Calculations on the etch step (*O)3Si(OH) + HF(g) + NH3(g) → (*O)3SiF + H2O(g) + NH3(g) (HF replacing OH, with NH3 as the proton's relay) on amorphous SiO2 with 2.1 OSiMe3 and 2.1 OH per nm² (at the Si that starts bonded to O at 1.60, O at 1.61, O at 1.62 and O at 1.65 Å, whose 1.62 Å bond breaks, 1.45 nm² cell) with HSE06-D3(BJ)//r2SCAN+rVV10 (remark: r2SCAN+rVV10 missed its lab check on barriers; a proton is already shared or passed in the adsorbed state; one patch of a glass that a learned potential made; one site of one small amorphous model) yield an activation barrier relative to the adsorbed reactants of 1.04 eV and an overall energy barrier (largest increase from any state to a subsequent one, including desorption) of 1.33 eV.